Mo(110), with half a layer of O in threefold hollows (2×1), one impact of a neutral 25 eV Ar atom, incident along the normal, on a line that passes 0.72 Å from O 1.1 Å above the top and 0.97 Å from Mo 0.1 Å below the top, slab at 0 K, at the moment of the greatest force on the projectile
functional: RPBE on r2SCAN geometries
remark: not checked against measurements; one trajectory, not a mean
P.E. w.r.t. the resting slab and a non-interacting projectile: 14.93 eV

SiBrCl* dissociation to SiCl* + Br* over the hexagonal MoSi$_{2}$(10$\bar{1}$1) surface with Si termination
functional: rev-vdW-DF2
remark: this method missed its lab check; the surface itself rearranges
barrier height from the adsorbed reactant to the transition state: 0.33 eV

polar o-Hf$_{0.5}$Zr$_{0.5}$O$_{2}$ with 3.12% of the cations replaced by Be and 1.56% of the O sites left vacant as compensation, (001) film at +2% biaxial strain, one quasi-random Zr16Hf15BeO63 cell
functional: r2SCAN+rVV10
remark: not checked against measurements
cell length a: 5.349 Å
b: 5.139 Å
cell parameter c: 5.024 Å

the gas-phase dissociation Ti(MeCp)I3⁻ → TiI3⁻ + MeCp
functional: ωB97M-V//ωB97X-D3(BJ)
remark: not checked against measurements; far from the other functionals
reaction energy for dissociation at 0 K: 3.22 eV